DFT results

SrAl2H2 in P-3m1 was studied in HSE06 (remark: doubtful: it includes the strain energy of another functional's geometry), where its E$_{form}$ equals -0.34 eV/atom.

A substitutional gold impurity at the iridium site (site 1 of 3) in NiIr$_4$La$_2$Ge$_3$ in No. 115 (1 in 12) was studied in HSE06, where its substitution energy equals 1.46 eV.

Within HISS, the CrLiSe$_2$ (11$\bar{2}$0) surface in No. 166 (14.6 Å film) is found to have an EA of 4.69 eV.

the Mn (10$\bar{1}$0) surface in No. 194 (8.5 Å film) was studied in MACE-MPA-0 (machine-learned potential), where its surface energy σ equals 2.42 J m-2.

Within rVV10, a 2D sheet of AuI in No. 12 (4 layers) is found to have an EA of 3.68 eV.

A substitutional gallium impurity at the germanium site (site 1 of 2) in AuY$_8$Ge$_5$ in No. 82 (1 in 10) was studied in PBEsol, where its electronic DOS in a window of about ±0.4 eV centered on the Fermi energy equals 0.653 states/eV per atom.

A neutral aluminum-site vacancy (site 2 of 5) in Al$_5$Ga$_2$InAs$_8$ in No. 8 (32-atom cell) was studied in r2SCAN, where its average outward movement of the atoms coordinating the defect site equals -0.037 Å and its largest displacement of a host atom equals 0.101 Å.

Sc3SiSe2 in Immm was studied in r2SCAN, where its electronic DOS in a window of about ±0.2 eV centered on the Fermi energy equals 0.322 states/eV per atom.